DFT results

1. InBrCl$_{2}$ [P$\bar{1}$, no. 2]: r²SCAN+rVV10 Br quadrupolar coupling magnitude 219 MHz, frequency of the uppermost Br NQR line 111 MHz